Simulation summary

amorphous Al2O3 with 7.2 OH per nm², reaction O-H* + CoCp2 → O-Co(C5H5)* + CpH (CoCp2 = bis(cyclopentadienyl)cobalt), 1.11 nm² cell by r2SCAN+rVV10 (remark: not checked against measurements; its electronic state is in doubt; one patch of a glass that a learned potential made; the slab has a lower form) → reaction energy from the separated reactants to the separated products 0.87 eV, energy cost of desorbing the volatile by-product 0.92 eV
substrate-free brookite-type TiO<sub>2</sub> film ((100) orientation, 6 cation layers), indexed on a 9.2 × 5.4 × 5.1 Å cell, with 1 HCl taken up on each face per 28 Å² cell by r2SCAN on r2SCAN+rVV10 geometries (remark: not checked against measurements; these methods wrongly put other TiO2 phases below rutile) → E − E(bulk P42/mnm rutile + free HCl) at 0 K 100.6 meV per cation, total energy of the uncleaved crystal relative to that of bulk rutile (space group P42/mnm) -28.7 meV per cation
gas-phase dissociation Al(CF3)3⁺ (in loosely held pieces) → Al(CF3)2 + CF3⁺ by ωB97M-V//ωB97X-D3(BJ) (remark: not checked against measurements) → fragmentation energy at 0 K 4.23 eV
SiO<sub>2</sub>(101) surface in the α-cristobalite phase with a silanol number of 4.9 OH/nm² (single silanols), etch step (*O)Si(OH)3 + H2O(g) → *OH + Si(OH)4(g) (H2O breaking the last Si-O back bond, with a neighbouring group of the surface as the proton's relay; once the site has reacted with 2 H2O), 1.63 nm² cell by r2SCAN+rVV10 → lower bound on the wavenumber of the unstable (imaginary) mode at the TS 611 1/cm
amorphous Si<sub>3</sub>N<sub>4</sub> surface with 4.3 NH<sub>2</sub> nm⁻² and 4.3 NH nm⁻², MoO2Cl2 adsorbed on a full inhibitor layer of trichloro(propyl)silane (bound by Si(nPr)Cl3 + H* → SiC3H7Cl2* + HCl; 2.6 per nm²), less one molecule per cell,, 1.16 nm² cell by r2SCAN+rVV10 (remark: one patch of a glass that a learned potential made; the slab has a lower form) → shortest O–H distance between the molecule and the surface (O in the molecule, H in the surface) 2.23 Å, height of the precursor Mo atom above the topmost heavy atom of the undisturbed layer 0.1 Å, Bader net charge of the adsorbate -0.03 e
aqueous In-P scission with HBr as the etching species (InCl<sub>2</sub>(H<sub>2</sub>O)-PH<sub>2</sub> cluster for InP), 3 further explicit waters, etchant at 1 mol/L, its parts already together, a path on which the metal first binds the new group by r2SCAN-D4/SMD//B3LYP-D4 (remark: this method missed its lab check; includes the metal's uptake of water; the metal may hold too few waters) → Gibbs free energy of the product complex relative to the separated reactants at 25 °C -23.6 kJ/mol
F interstitial at the asymmetric Σ75 (3 -4 0)/(2 -11 10) grain boundary in fcc Cu (misorientation 52.2°), site ranked 3 of 62 from the most stable by a learned potential, 1.04 solute atoms per nm² by DFT-r2SCAN (remark: not checked against measurements; may depend on the cell's size) → segregation energy relative to the most stable bulk Cu site (negative = bound) -1.15 eV
near-interface N dangling bond back-bonded to three Ga for Si<sub>3</sub>N<sub>4</sub> on polar Al<sub>0.25</sub>Ga<sub>0.75</sub>N faces, 1.0 Å into the Al0.25Ga0.75N from interface 2, the N face, (000-1), of Al0.25Ga0.75N against Si3N4, Fermi level at the VBM of Al0.25Ga0.75N, against H2 molecules by DFT-HSE06 (remark: one site in one model; not checked against measurements) → defect formation energy from the H-passivated site, charge state 0 2.47 eV, defect formation energy from the H-passivated site, charge state -1 4.05 eV
adsorbed layer of SiH on Si-terminated Mo<sub>3</sub>Si(110), 1.35 nm² cell by RPBE//rev-vdW-DF2 (remark: not checked against measurements) → adlayer formation energy per adsorbate at 0.7/nm², with gaseous SiH<sub>4</sub> and H<sub>2</sub> as reference states -0.39 eV, adlayer formation energy per adsorbate at 3.0/nm², with gaseous SiH<sub>4</sub> and H<sub>2</sub> as reference states -0.52 eV, adlayer formation energy per adsorbate at 5.9/nm², with gaseous SiH<sub>4</sub> and H<sub>2</sub> as reference states -0.35 eV, adlayer formation energy per adsorbate at 8.9/nm², with gaseous SiH<sub>4</sub> and H<sub>2</sub> as reference states -0.13 eV, adlayer formation energy per adsorbate at 11.8/nm², with gaseous SiH<sub>4</sub> and H<sub>2</sub> as reference states -0.06 eV, adlayer formation energy per adsorbate at 13.3/nm², with gaseous SiH<sub>4</sub> and H<sub>2</sub> as reference states 0.04 eV
junction with 11.9 N atoms per nm² sandwiched between (001)-oriented C54 TiSi<sub>2</sub> electrodes, listed from the bottom up, close-packed rows parallel, with a the shortest axis and c the longest by r2SCAN + Landauer transport (remark: this method missed its lab check on sharp joins of pure metals; an idealized interface) → AR 3.51 fΩ m², mean electron reflection probability 65.4 %, Landauer–Büttiker conductance per unit area 0.1864 ×10¹⁵ S/m²
the aqueous cleavage of the Si-O bond of Si(CH3)(OH)2-OSiH3 (a cluster model of a low-k organosilicate) by HCl, 3 further explicit waters, etchant at 1 mol/L, its parts already together, an alternative to the lowest path found, direct path with no adduct by DLPNO-CCSD(T)/CBS//B3LYP-D4 plus ωB97M-V/SMD solvation (remark: this method missed its lab check) → Gibbs free energy barrier at 25 °C (largest rise from the reactants or any preceding minimum) 95.6 kJ/mol
amorphous WO3 with 4.1 OH per nm² (a model of tungsten's native oxide), carrying the product of Mo(CO)6 → Mo(CO)5* + CO, reaction Mo(CO)5* + H2 → Mo(CO)5(H2) (which leaves the surface), 1.46 nm² cell, gas at 10 Pa by transition-state theory on rev-vdW-DF2//r2SCAN+rVV10 (remark: not checked against measurements; one patch of a glass that a learned potential made; the precursor's own reaction is doubtful) → Arrhenius activation energy of the surface reaction starting from the adsorbed state at 250 °C 0.60 eV, log10 of the forward rate constant from the adsorbed state (s⁻¹) at 250 °C 5.9, log10 k<sub>r</sub> (reverse reaction, k<sub>r</sub> in s⁻¹) at 250 °C 9.6, log10 of the reactive sticking coefficient at 250 °C -6.7
short-circuited MIM structure (insulator: wurtzite AlN(0001), electrodes: MoSi<sub>2</sub>(110)), 8 cation planes thick, tetragonal MoSi2 strained to fit the film, abrupt single-domain model, planes counted from the interface that the polarization points away from by r2SCAN+rVV10 (remark: not checked against measurements; an electrode reconstructed) → mean QTAIM charge of the cations in cation plane 7 2.40 e, mean QTAIM charge of the cations in cation plane 8 2.26 e
gas-phase ion-pair formation e⁻ + BMe(OMe) → B(OMe)⁺ + CH3⁻ + e⁻ by ωB97M-V//ωB97X-D3(BJ) (remark: not checked against measurements) → thermodynamic threshold energy at 0 K 11.28 eV
(Al, H) co-doped anatase TiO<sub>2</sub> (1 Al_Ti + 1 H_i in 8 f.u.), lowest arrangement found, stress-free, space group P1 by r2SCAN+rVV10 (remark: not checked against measurements) → effective number of neighbours coordinating aluminum 6, largest aluminum shift from the ideal position 0.03 Å, largest oxygen shift from the ideal position 0.36 Å, average H bond length 0.976 Å, shortest H–ligand distance 0.976 Å, effective number of neighbours coordinating hydrogen 1
isolated system of one neutral magnesium atom and one neutral sulfur atom, lowest electronic state found, classical scattering by the repulsive part of the potential, by centre-of-mass energy by scalar-relativistic PBE0 (remark: not checked against measurements) → diffusion cross section at 100 eV 2.68 Å², diffusion cross section at 300 eV 1.43 Å², diffusion cross section at 1000 eV 0.663 Å², diffusion cross section at 3000 eV 0.263 Å²
Ti(CH3NCH2)(N(CH3)2)2Cp adsorbed on Si-terminated TiSi(210) (axes b < c < a) by rev-vdW-DF2 (remark: some starts fell apart, so it may be short-lived) → adsorbate net charge from Bader charge analysis -0.45 e, change in work function due to adsorption of one adsorbate per 1.95 nm² -1.05 eV, ω<sub>max</sub> of the adsorbate (harmonic) 3152 1/cm
the gas-phase dissociation AuCl2 → AuCl + Cl by B2GP-PLYP-D3(BJ)//ωB97X-D3(BJ) (remark: not checked against measurements) → BDE(0 K) 2.45 eV
rutile TiO2 with 2 Gd for Ti and 1 O vacancy in 16 formula units, lowest arrangement found, stress-free, space group P1, the ideal rutile cell's axes a ≤ b, single domain at 0 K and fixed strain by DFT (LDA) (remark: the same calculation in r2SCAN+rVV10 missed its lab check; the rutile cell is partly reconstructed; the rutile cell can't hold a distortion that may lower it; the cell is polar, so this may be a frozen ferroelectric's response; undoped rutile TiO2 comes out much too soft) → smallest principal value of the zero-frequency dielectric tensor 35.4, middle eigenvalue of the static dielectric tensor 65.5, max. principal static k-value 162
Al<sub>3</sub>Li in Pm-3m, Li self-interstitial, Li-Li dumbbell on Li's site, oriented about ⟨001⟩ by PBEsol + dilute-defect thermodynamics (remark: not checked against measurements) → apparent defect formation energy at 300 °C, stoichiometric composition 1.95 eV, apparent activation energy of defect formation at 300 °C for a 0.2 at.% Al excess 2.00 eV, apparent activation energy of defect formation at 300 °C for a 0.2 at.% Li excess 1.91 eV
gas-phase reaction La(OEt)3 + NH3 → La(NH2)(OEt)2 + EtOH by ωB97M-V//PBE0-D3(BJ) (remark: not checked against measurements; the saddle lies below the separated products; the reactants first form a complex; the barrier from the reactants' complex may be much higher) → apparent enthalpy barrier of the single step at 298 K, relative to infinitely separated reactants -5.3 kJ/mol, one-step Gibbs activation energy at 298 K and 1 bar with respect to the free reactants 42 kJ/mol, one-step Gibbs activation energy at 500 K and 1 bar with respect to the free reactants 75 kJ/mol, one-step Gibbs activation energy at 700 K and 1 bar with respect to the free reactants 108 kJ/mol
InAl7N8 in Cm, Y on Al's site, an ordered alloy, on the 2a site with 4 N neighbours at a mean 1.91 Å by DFT-r2SCAN → number of unpaired electrons in the +1 charge state 1, number of unpaired electrons in the 0 charge state 0.0
solid CH3NOSi (SMILES O=C=N[SiH3]), molecular crystal, space group Pnma, 4 formula units per primitive cell by rev-vdW-DF2 → mean distance between bonded silicon and nitrogen atoms 1.742 Å, shortest Si···N contact between neighbouring molecules 3.21 Å, shortest Si···C contact between neighbouring molecules 3.51 Å, shortest Si···O contact between neighbouring molecules 3.25 Å
Rh<sub>2</sub>Si(111) slab in Pnma, outer planes as cut: Rh/Rh/Rh/Rh at depths of 0.0/0.2/0.3/0.5 Å, axes: 5.5 × 3.9 × 7.4 Å by RPBE//rev-vdW-DF2 (remark: not checked against measurements) → surface formation energy (at mid-range chemical potentials) 2.08 J/m^2